Computed values

- AgBaZn₂(112̄0) slab [R3m], t_film = 11.2 Å: PBEsol surface energy per unit area 0.76 J/m²
- wurtzite GaP [P63mc], (11-20) surface, 7.7 Å film: rVV10 electron affinity (EA) 3.96 eV [measured: GaP (cubic, F-43m): electron affinity 4 eV]
- NScZr₃ [Pm3̄m], neutral Zr monovacancy (VZr), 35 atoms/cell: PBEsol DOS within ~0.4 eV of E_F 0.936 states/eV per atom
- Pt₆ScZn [P4/mmm]: vdW-DF-C09 DOS within ~0.4 eV of E_F 0.698 states/eV per atom